Computed values

Within r²SCAN+rVV10, amorphous Si₀.₆Mg₀.₄Ox (remark: a learned potential made the glass) is found to have a density of 2.657 g/cm³, a Young's modulus of 86.0 GPa, a mean coordination of the cations of 4.33, a mean bond length of 1.805 Å and a formation energy of -2.97 eV/atom.
amorphous Ge–Si–S (9 at.% Ge, 9 at.% Si and 82 at.% S) was studied in a learned potential, where its density equals 2.017 g/cm³, its number density equals 34.36 atoms/nm³ and its mean coordination equals 2.365.
amorphous Zr-Sr-Sc-O-N (cation ratio Zr:Sr:Sc = 54:40:6, N/(N+O) = 0.2) was studied in r²SCAN+rVV10 (remark: a learned potential made the glass), where its density equals 4.851 g/cm³, its Young's modulus equals 87.0 GPa, its mean coordination of the cations equals 5.89, its mean bond length equals 2.319 Å and its formation energy equals -3.07 eV/atom.
Within r²SCAN+rVV10, amorphous Sn₀.₃₇In₀.₃Ga₀.₂Zn₀.₁₃Ox (remark: a learned potential made the glass) is found to have a density of 6.265 g/cm³, a Young's modulus of 109 GPa, a mean coordination of the cations of 5.32, a mean bond length of 2.056 Å and a formation energy of -1.78 eV/atom.
Within r²SCAN+rVV10, amorphous Al₀.₇₃Ta₀.₂₇Ox (remark: a learned potential made the glass) is found to have a density of 4.978 g/cm³, a Young's modulus of 136 GPa, a mean coordination of the cations of 4.90, a mean bond length of 1.864 Å and a formation energy of -3.15 eV/atom.
Within a learned potential, amorphous Al₀.₅La₀.₃₆Si₀.₁₄Ox is found to have a density of 4.262 g/cm³, a number density of 71.30 atoms/nm³ and a mean coordination of the cations of 5.221.
amorphous Ni80B20 was studied in r2SCAN (remark: a learned potential made the glass), where its density equals 8.466 g/cm³, its mean coordination equals 11.9, its mean bond length equals 2.375 Å and its formation energy equals -0.0566 eV/atom.
amorphous Ge–As–Se (23 at.% Ge, 46 at.% As and 31 at.% Se) was studied in r²SCAN+rVV10 (remark: a learned potential made the glass), where its density equals 4.651 g/cm³, its Young's modulus equals 27.4 GPa, its mean coordination equals 2.92, its mean bond length equals 2.453 Å and its formation energy equals -0.0169 eV/atom.